Calculated properties

We ran LAK on r2SCAN geometries on a Ga atom (neighbours O at 1.81, 1.82, 1.83 and 1.86 Å; nearest metal Zn at 2.81 Å; 2.29 Å from the defect) at interstitial H (charge +1; as a hydroxyl; nearest metals Ga at 2.3 Å, Ga at 2.3 Å, Zn at 2.4 Å, Ga at 2.7 Å and Zn at 3.0 Å) in amorphous GaZnO_x (Ga/Zn = 1/1) (remark: such values missed their lab check; a learned potential made the glass; includes a lasting rearrangement of the glass) and found that its ⁷¹Ga quadrupolar coupling constant C_Q is -14.4 MHz and its EFG tensor asymmetry is 0.47. When a Ga atom (bonded to 4 O; 2.23 Å from the defect) at interstitial H (charge -1; as a hydroxyl; nearest metals Ga at 2.2 Å, Ga at 2.2 Å, Zn at 2.4 Å, Ga at 2.9 Å and Ga at 3.1 Å) in amorphous Ga-Zn oxide (Ga:Zn = 2:1) is calculated with HSE06 on r2SCAN geometries (remark: such values missed their lab check; a learned potential made the glass; metals trap two of the electrons), the ⁷¹Ga quadrupolar coupling constant C_Q is 16.0 MHz.